According to LDA, cation-codoped polar orthorhombic HfO2 containing Al (6.25% of cation sites) and Ta (6.25% of cation sites) ((001) thin film under -2% epitaxial strain, equal biaxial, one Hf28Al2Ta2O64 SQS supercell, single-domain, Cartesian 1 along the longest lattice vector of the polar cell, 3 along +P with fluorite as the zero of polarization) (remark: not checked against measurements) has a stiffness matrix element C11 of 470 GPa, a stiffness matrix element C22 of 418 GPa, a stiffness matrix element C33 of 428 GPa, a stiffness matrix element C23 of 160 GPa, a stiffness matrix element C13 of 147 GPa and a stiffness matrix element C12 of 207 GPa.

According to HSE06, Al-doped polar orthorhombic (Pca2_1) HfO2 with Al on 6.25% of cation sites, compensating vacancies on 1.56% and uncompensated vacancies on 3.12% of the O sites (fully relaxed (zero stress), one Hf30Al2O61 SQS realization, single ferroelectric domain, Voigt axes 1 ∥ long lattice vector and 3 ∥ P counted from fluorite) (remark: not checked against measurements) has a stiffness matrix element C11 of 354 GPa, a stiffness matrix element C22 of 395 GPa, a stiffness matrix element C33 of 398 GPa, a stiffness matrix element C23 of 133 GPa, a stiffness matrix element C13 of 107 GPa and a stiffness matrix element C12 of 137 GPa.

According to LDA, wurtzite AlN with B on 16.7% of the cation sites and Y on 16.7% of the cation sites (stress-free, one quasi-random Al32B8Y8N48 cell, single domain) (remark: not checked against measurements) has a stiffness matrix element C11 of 245 GPa, a stiffness matrix element C12 of 109 GPa, a stiffness matrix element C13 of 116 GPa, a stiffness matrix element C33 of 284 GPa and a stiffness matrix element C44 of 92 GPa.

According to r²SCAN+rVV10, wurtzite GaN with Be on 12.5% of the cation sites and Hf on 12.5% of the cation sites (stress-free, one quasi-random Ga36Be6Hf6N48 cell, single domain) (remark: not checked against measurements) has a stiffness matrix element C11 of 323 GPa, a stiffness matrix element C12 of 137 GPa, a stiffness matrix element C13 of 121 GPa, a stiffness matrix element C33 of 294 GPa and a stiffness matrix element C44 of 89 GPa.

At the r²SCAN+rVV10 level, wurtzite AlN with Be on 16.7% of the cation sites and Ti on 16.7% of the cation sites (stress-free, one quasi-random Al32Be8Ti8N48 cell, single domain) (remark: not checked against measurements) shows a stiffness matrix element C11 of 353 GPa, a stiffness matrix element C12 of 142 GPa, a stiffness matrix element C13 of 125 GPa, a stiffness matrix element C33 of 267 GPa and a stiffness matrix element C44 of 113 GPa.

At the r2SCAN level, oxygen-deficient ferroelectric o-phase Hf0.5Zr0.5O2 (Pca2_1), uncompensated, O-site vacancy fraction 6.25% (fully relaxed (zero stress), one Hf16Zr16O60 SQS realization, single ferroelectric domain, Voigt axes 1 ∥ long lattice vector and 3 ∥ P counted from fluorite) (remark: not checked against measurements) shows a stiffness matrix element C11 of 362 GPa, a stiffness matrix element C22 of 370 GPa, a stiffness matrix element C33 of 322 GPa, a stiffness matrix element C23 of 115 GPa, a stiffness matrix element C13 of 106 GPa and a stiffness matrix element C12 of 147 GPa.

According to r²SCAN+rVV10, the polar Pca2₁ phase of Hf0.5Zr0.5O2 with 6.25 cat.% Mg and compensating vacancies on 3.12% of O sites ((111) thin film under 0% epitaxial strain, equal biaxial, one Hf15Zr15Mg2O62 SQS supercell, single-domain, Cartesian 1 along the longest lattice vector of the polar cell, 3 along +P with fluorite as the zero of polarization) (remark: not checked against measurements) has a stiffness matrix element C11 of 352 GPa, a stiffness matrix element C22 of 385 GPa, a stiffness matrix element C33 of 392 GPa, a stiffness matrix element C23 of 131 GPa, a stiffness matrix element C13 of 110 GPa and a stiffness matrix element C12 of 140 GPa.

According to r²SCAN+rVV10, wurtzite AlN with Ca on 8.33% of the cation sites and Ti on 8.33% of the cation sites ((0001) film at -1% biaxial strain, one quasi-random Al40Ca4Ti4N48 cell, single domain) (remark: not checked against measurements) has a stiffness matrix element C11 of 352 GPa, a stiffness matrix element C12 of 151 GPa, a stiffness matrix element C13 of 120 GPa, a stiffness matrix element C33 of 322 GPa and a stiffness matrix element C44 of 98 GPa.

According to r2SCAN, wurtzite ZnO with 33.3% Mg on the cation sublattice (film orientation (0001), -3% biaxial strain, single quasi-random Zn32Mg16O48 supercell, mono-domain) (remark: not checked against measurements) has a stiffness matrix element C11 of 217 GPa, a stiffness matrix element C12 of 133 GPa, a stiffness matrix element C13 of 115 GPa, a stiffness matrix element C33 of 264 GPa and a stiffness matrix element C44 of 34 GPa.

According to r²SCAN+rVV10, wurtzite ZnO with 25% Be on the cation sublattice (film orientation (0001), -1% biaxial strain, single quasi-random Zn36Be12O48 supercell, mono-domain) (remark: not checked against measurements) has a stiffness matrix element C11 of 251 GPa, a stiffness matrix element C12 of 140 GPa, a stiffness matrix element C13 of 120 GPa, a stiffness matrix element C33 of 266 GPa and a stiffness matrix element C44 of 49 GPa.

According to r2SCAN, Ca and Ge co-doped wurtzite AlN (25% and 25% of cation sites, respectively) (unstressed single-domain crystal, disorder represented by a single Al24Ca12Ge12N48 quasirandom cell) (remark: not checked against measurements) has a stiffness matrix element C11 of 255 GPa, a stiffness matrix element C12 of 118 GPa, a stiffness matrix element C13 of 101 GPa, a stiffness matrix element C33 of 251 GPa and a stiffness matrix element C44 of 80 GPa.

According to PBEsol, polar orthorhombic (Pca21) ZrO2 with La on 6.25% of the cation sites and compensating vacancies on 1.56% of the O sites ((111) film at 0% biaxial strain, one quasi-random Zr30La2O63 cell, single domain, axis 1 the long one and 3 along the polarization as counted from fluorite) (remark: not checked against measurements) has a stiffness matrix element C11 of 331 GPa, a stiffness matrix element C22 of 344 GPa, a stiffness matrix element C33 of 344 GPa, a stiffness matrix element C23 of 120 GPa, a stiffness matrix element C13 of 108 GPa and a stiffness matrix element C12 of 133 GPa.

At the r2SCAN level, polar orthorhombic (Pca21) HfO2 with Sn on 12.5% of the cation sites (stress-free, one quasi-random Hf28Sn4O64 cell, single domain, axis 1 the long one and 3 along the polarization as counted from fluorite) (remark: not checked against measurements) shows a stiffness matrix element C11 of 265 GPa, a stiffness matrix element C22 of 395 GPa, a stiffness matrix element C33 of 380 GPa, a stiffness matrix element C23 of 115 GPa, a stiffness matrix element C13 of 51 GPa and a stiffness matrix element C12 of 102 GPa.

According to r²SCAN+rVV10, Zn and Si co-doped wurtzite AlN (8.33% and 8.33% of cation sites, respectively) (film orientation (0001), +2% biaxial strain, single quasi-random Al40Zn4Si4N48 supercell, mono-domain) (remark: not checked against measurements) has a stiffness matrix element C11 of 359 GPa, a stiffness matrix element C12 of 110 GPa, a stiffness matrix element C13 of 105 GPa, a stiffness matrix element C33 of 324 GPa and a stiffness matrix element C44 of 122 GPa.

At the PBEsol level, wz-AlN:Sc (50 at.% of cations) with Sc in unbroken [0001] columns (Al24Sc24N48 supercell, cell relaxed to zero stress, no domain walls) shows a stiffness matrix element C11 of 278 GPa, a stiffness matrix element C12 of 172 GPa, a stiffness matrix element C13 of 139 GPa, a stiffness matrix element C33 of 99 GPa and a stiffness matrix element C44 of 121 GPa.

According to PBEsol, polar orthorhombic (Pca21) HfO2 with In on 6.25% of the cation sites and compensating vacancies on 1.56% of the O sites ((111) film at -2% biaxial strain, one quasi-random Hf30In2O63 cell, single domain, axis 1 the long one and 3 along the polarization as counted from fluorite) (remark: not checked against measurements) has a stiffness matrix element C11 of 411 GPa, a stiffness matrix element C22 of 399 GPa, a stiffness matrix element C33 of 396 GPa, a stiffness matrix element C23 of 143 GPa, a stiffness matrix element C13 of 139 GPa and a stiffness matrix element C12 of 175 GPa.

According to PBEsol, cation-codoped polar orthorhombic HfO2 containing In (6.25% of cation sites) and Nb (6.25% of cation sites) (fully relaxed (zero stress), one Hf28In2Nb2O64 SQS realization, single ferroelectric domain, Voigt axes 1 ∥ long lattice vector and 3 ∥ P counted from fluorite) (remark: not checked against measurements) has a stiffness matrix element C11 of 365 GPa, a stiffness matrix element C22 of 387 GPa, a stiffness matrix element C33 of 378 GPa, a stiffness matrix element C23 of 130 GPa, a stiffness matrix element C13 of 110 GPa and a stiffness matrix element C12 of 145 GPa.

According to r²SCAN+rVV10, Mg and Zr co-doped wurtzite GaN (12.5% and 12.5% of cation sites, respectively) (unstressed single-domain crystal, disorder represented by a single Ga36Mg6Zr6N48 quasirandom cell) (remark: not checked against measurements) has a stiffness matrix element C11 of 301 GPa, a stiffness matrix element C12 of 136 GPa, a stiffness matrix element C13 of 112 GPa, a stiffness matrix element C33 of 266 GPa and a stiffness matrix element C44 of 81 GPa.

According to LDA, wurtzite Al0.67Sc0.33N with 8.33% La on the cation sublattice (film orientation (0001), -2% biaxial strain, single quasi-random Al28Sc16La4N48 supercell, mono-domain) (remark: not checked against measurements) has a stiffness matrix element C11 of 259 GPa, a stiffness matrix element C12 of 149 GPa, a stiffness matrix element C13 of 126 GPa, a stiffness matrix element C33 of 233 GPa and a stiffness matrix element C44 of 66 GPa.

According to r2SCAN, La,Si-codoped polar orthorhombic (Pca2_1) ZrO2 with La on 6.25% and Si on 3.12% of the cation sites and compensating vacancies on 1.56% of the O sites (fully relaxed (zero stress), one Zr29La2SiO63 SQS realization, single ferroelectric domain, Voigt axes 1 ∥ long lattice vector and 3 ∥ P counted from fluorite) (remark: not checked against measurements; the polar phase is strongly distorted) has a stiffness matrix element C11 of 282 GPa, a stiffness matrix element C22 of 350 GPa, a stiffness matrix element C33 of 358 GPa, a stiffness matrix element C23 of 123 GPa, a stiffness matrix element C13 of 98 GPa and a stiffness matrix element C12 of 108 GPa.

At the r²SCAN+rVV10 level, Sr and Ge co-doped wurtzite GaN (12.5% and 12.5% of cation sites, respectively) (unstressed single-domain crystal, disorder represented by a single Ga36Sr6Ge6N48 quasirandom cell) (remark: not checked against measurements) shows a stiffness matrix element C11 of 271 GPa, a stiffness matrix element C12 of 124 GPa, a stiffness matrix element C13 of 96 GPa, a stiffness matrix element C33 of 298 GPa and a stiffness matrix element C44 of 72 GPa.

According to r²SCAN+rVV10, orthorhombic Pca2₁ Hf0.5Zr0.5O2 ((011) thin film under +3% epitaxial strain, equal biaxial, one Hf16Zr16O64 SQS supercell, single-domain, Cartesian 1 along the longest lattice vector of the polar cell, 3 along +P with fluorite as the zero of polarization) (remark: not checked against measurements) has a stiffness matrix element C11 of 190 GPa, a stiffness matrix element C22 of 347 GPa, a stiffness matrix element C33 of 349 GPa, a stiffness matrix element C23 of 99 GPa, a stiffness matrix element C13 of 33 GPa and a stiffness matrix element C12 of 64 GPa.

At the PBEsol level, w-GaN:(Mg,O) with Mg substituting 2.08% of cations and O substituting 2.08% of anions (unstressed single-domain crystal, disorder represented by a single Ga47MgN47O quasirandom cell) (remark: not checked against measurements) shows a stiffness matrix element C11 of 338 GPa, a stiffness matrix element C12 of 127 GPa, a stiffness matrix element C13 of 93 GPa, a stiffness matrix element C33 of 372 GPa and a stiffness matrix element C44 of 89 GPa.

According to LDA, wurtzite ZnO with Ge on 4.17% of the cation sites and compensating vacancies on 4.17% of the cation sites (stress-free, one quasi-random Zn44Ge2O48 cell, single domain) (remark: not checked against measurements) has a stiffness matrix element C11 of 190 GPa, a stiffness matrix element C12 of 114 GPa, a stiffness matrix element C13 of 101 GPa, a stiffness matrix element C33 of 205 GPa and a stiffness matrix element C44 of 35 GPa.

According to HSE06, cation-codoped polar orthorhombic ZrO2 containing Ca (6.25% of cation sites) and W (6.25% of cation sites) (fully relaxed (zero stress), one Zr28Ca2W2O64 SQS realization, single ferroelectric domain, Voigt axes 1 ∥ long lattice vector and 3 ∥ P counted from fluorite) (remark: not checked against measurements) has a stiffness matrix element C11 of 277 GPa, a stiffness matrix element C22 of 365 GPa, a stiffness matrix element C33 of 365 GPa, a stiffness matrix element C23 of 116 GPa, a stiffness matrix element C13 of 75 GPa and a stiffness matrix element C12 of 100 GPa.

At the r²SCAN+rVV10 level, wurtzite AlN with 8.33% Sc on the cation sublattice (film orientation (0001), 0% biaxial strain, single quasi-random Al44Sc4N48 supercell, mono-domain) (remark: not checked against measurements) shows a stiffness matrix element C11 of 378 GPa, a stiffness matrix element C12 of 144 GPa, a stiffness matrix element C13 of 118 GPa, a stiffness matrix element C33 of 330 GPa and a stiffness matrix element C44 of 116 GPa.

At the r²SCAN+rVV10 level, wurtzite GaN with Li on 12.5% of the cation sites and Hf on 25% of the cation sites (stress-free, one quasi-random Ga30Hf12Li6N48 cell, single domain) (remark: not checked against measurements) shows a stiffness matrix element C11 of 259 GPa, a stiffness matrix element C12 of 123 GPa, a stiffness matrix element C13 of 109 GPa, a stiffness matrix element C33 of 165 GPa and a stiffness matrix element C44 of 77 GPa.

According to LDA, polar orthorhombic (Pca21) HfO2 with Tm on 12.5% of the cation sites and compensating vacancies on 3.12% of the O sites (stress-free, one quasi-random Hf28Tm4O62 cell, single domain, axis 1 the long one and 3 along the polarization as counted from fluorite) (remark: not checked against measurements) has a stiffness matrix element C11 of 366 GPa, a stiffness matrix element C22 of 399 GPa, a stiffness matrix element C33 of 402 GPa, a stiffness matrix element C23 of 142 GPa, a stiffness matrix element C13 of 133 GPa and a stiffness matrix element C12 of 162 GPa.

According to PBEsol, wurtzite GaN with Zn on 8.33% of the cation sites and Si on 8.33% of the cation sites ((0001) film at -2% biaxial strain, one quasi-random Ga40Zn4Si4N48 cell, single domain) (remark: not checked against measurements) has a stiffness matrix element C11 of 372 GPa, a stiffness matrix element C12 of 157 GPa, a stiffness matrix element C13 of 104 GPa, a stiffness matrix element C33 of 415 GPa and a stiffness matrix element C44 of 86 GPa.

According to LDA, wurtzite GaN with 33.3% Sc on the cation sublattice (film orientation (0001), -1% biaxial strain, single quasi-random Ga32Sc16N48 supercell, mono-domain) (remark: not checked against measurements) has a stiffness matrix element C11 of 296 GPa, a stiffness matrix element C12 of 155 GPa, a stiffness matrix element C13 of 135 GPa, a stiffness matrix element C33 of 258 GPa and a stiffness matrix element C44 of 70 GPa.

According to r²SCAN+rVV10, oxygen-deficient ferroelectric o-phase HfO2 (Pca2_1), uncompensated, O-site vacancy fraction 4.69% (fully relaxed (zero stress), Hf32O61 supercell, single ferroelectric domain, Voigt axes 1 ∥ long lattice vector and 3 ∥ P counted from fluorite) (remark: not checked against measurements) has a stiffness matrix element C11 of 401 GPa, a stiffness matrix element C22 of 394 GPa, a stiffness matrix element C33 of 356 GPa, a stiffness matrix element C23 of 122 GPa, a stiffness matrix element C13 of 114 GPa and a stiffness matrix element C12 of 154 GPa.

According to LDA, the polar Pca2₁ phase of ZrO2 with 3.12 cat.% Ba and compensating vacancies on 1.56% of O sites ((111) thin film under 0% epitaxial strain, equal biaxial, one Zr31BaO63 SQS supercell, single-domain, Cartesian 1 along the longest lattice vector of the polar cell, 3 along +P with fluorite as the zero of polarization) (remark: not checked against measurements) has a stiffness matrix element C11 of 381 GPa, a stiffness matrix element C22 of 354 GPa, a stiffness matrix element C33 of 348 GPa, a stiffness matrix element C23 of 118 GPa, a stiffness matrix element C13 of 121 GPa and a stiffness matrix element C12 of 152 GPa.